Simulation summary

## NiRuAl₂ (P4/mmm)
DFT (r2SCAN) results
remark: doubtful: the cell and its end members may not have kept one structure
ΔE_mix vs. Pm-3m RuAl and Pm-3m NiAl: -85.14 meV atom⁻¹